With mBEEF, we obtain for YBiO2Se (Cmcm, no. 63) a hole mass (harmonic mean over directions) of 0.645 m_e and an energy of mixing from Bi2O2Se and Y2O2Se in the I4/mmm structure of 9.976 meV/atom.
Calculations on HgZn2CdTe4 (Pm, no. 6) with DFT (r2SCAN) yield a hole mass (harmonic mean over directions) of 0.183 m_e, a highest zone-centre vibration of the computed cell of 176.3 cm⁻¹ and an energy of mixing from HgZn3Te4 and HgCd3Te4 in the Pmm2 structure of 3.995 meV/atom.
With DFT (PBEsol), we obtain for Mg3ZnGe2O8 (R-3m, no. 166) (remark: doubtful) a hole mass (harmonic mean over directions) of 1.380 m_e.
Calculations on BaSr2V2O8 (R3m, no. 160) with DFT (PBEsol) yield a hole mass (harmonic mean over directions) of 2.263 m_e and a highest zone-centre vibration of the computed cell of 900.5 cm⁻¹.
Calculations on FrCs3I4 (Cmmm) with hybrid DFT (HSE06) (remark: doubtful) yield a hole mass (harmonic mean over directions) of 1.306 m_e.
Calculations on BaSr3SSe3 (Pmmm, no. 47) with DFT (PBEsol) yield a hole mass (harmonic mean over directions) of 0.439 m_e, a shear modulus (Hill average) of 28.11 GPa, a Young's modulus (Hill average) of 69.94 GPa, a highest zone-centre vibration of the computed cell of 193.4 cm⁻¹, an energy of mixing from Ba4SSe3 and Sr4SSe3 in the Pmmm structure of 14.75 meV/atom and a Poisson's ratio (Hill average) of 0.244.
Calculations on Rb4AuICl2 (P2/m, no. 10) with r2SCAN+SOC (remark: doubtful) yield a hole mass (harmonic mean over directions) of 2.366 m_e.
With DFT (r2SCAN), we obtain for Sr2CaIn2As4 (C2/m) a hole mass (harmonic mean over directions) of 0.396 m_e and a highest zone-centre vibration of the computed cell of 229.3 cm⁻¹.
With DFT (r2SCAN), we obtain for Li2CdSiS3Te (Cm, no. 8) a hole mass (harmonic mean over directions) of 1.017 m_e and a highest zone-centre vibration of the computed cell of 514.5 cm⁻¹.
Calculations on Rb3K3OSe2 (Fmm2) with WC yield a hole mass (harmonic mean over directions) of 0.712 m_e.
With DFT (r2SCAN), we obtain for ScGaCO (P63mc, no. 186) a hole mass (harmonic mean over directions) of 0.511 m_e.
With DFT (r2SCAN), we obtain for CsNa2H3 (Immm, no. 71) a hole mass (harmonic mean over directions) of 1.104 m_e.